* Mg on Ga's site with added H near the interface of SiO2 on the polar faces of GaN, 3.5 Å deep in GaN, interface 1, Ga-face (0001) GaN/SiO2: HSE (remark: one site in one model; not checked against measurements) H passivation (binding) energy vs. interstitial H at 4.8 Å depth in GaN, E_F − E_VBM = 0 in GaN, positive if bound 1.07 eV, binding energy (positive if bound) relative to interstitial H 4.8 Å into the GaN, Fermi level at mid-gap of GaN 1.07 eV, hydrogen binding energy (> 0 if bound) relative to the interstitial 4.8 Å within GaN, E_F at the CBM of GaN 0.32 eV